First-principles data

Task: estimate the DFT (r2SCAN) result for the (101) surface plane of Ag₂CdI₄ (silver cadmium iodide) (I4̄2m, no. 121) (film 17.0 angstroms in thickness).
Answer: calculated smallest direct gap 2.533 eV